DFT results

Formula  Case  Functional  Remark  Result
amorphous phase of In-Ga-Zn-O with 2:1:1 cation stoichiometry  Ga atom (bonded to 4 O; 3.70 Å from the defect) at interstitial H (charge -1; as H on metal; nearest metals In at 1.8 Å, In at 2.7 Å, Zn at 2.8 Å, Zn at 2.9 Å and Zn at 3.5 Å)  HSE06 on r2SCAN geometries  such values missed their lab check; a learned potential made the glass; usually not the lowest form at this charge; the sign means little, as η is near 1  quadrupole coupling C_Q of ⁷¹Ga -10.6 MHz
amorphous phase of In-Ga-Zn-O with 1:2:1 cation stoichiometry  Ga atom (neighbours O at 1.88, 1.89, 1.89, 1.92 and 2.24 Å; nearest metal Zn at 2.92 Å; 2.38 Å from the defect) at interstitial H (charge +1; as a hydroxyl; nearest metals Ga at 2.4 Å, Ga at 2.4 Å, Zn at 2.6 Å, Zn at 2.7 Å and In at 2.8 Å)  r²SCAN  such values missed their lab check; a learned potential made the glass; the sign means little, as η is near 1  quadrupole coupling C_Q of ⁷¹Ga 16.3 MHz; field-gradient asymmetry η 0.98
non-crystalline Ga-Zn oxide of metal composition Ga:Zn = 5:1  Ga atom (bonded to 5 O at 1.83 to 2.10 Å), defect-free, melt-quenched sample 8  LAK on r2SCAN geometries  such values missed their lab check; a learned potential made the glass; the sign means little, as η is near 1  quadrupole coupling C_Q of ⁷¹Ga 24.2 MHz
amorphous phase of In-Ga-Zn-O with 1:4:1 cation stoichiometry  Ga atom (bonded to 4 O; 3.38 Å from the defect) at an O vacancy with one H 2.5 Å away (charge +1; as H on metal; the missing O was bonded to 3 Ga; the metals nearest to the vacant site are Ga at 1.8 Å, Ga at 2.2 Å, Ga at 2.3 Å, Zn at 2.8 Å and Ga at 3.1 Å)  r²SCAN  such values missed their lab check; a learned potential made the glass  quadrupole coupling C_Q of ⁷¹Ga -13.5 MHz; field-gradient asymmetry η 0.49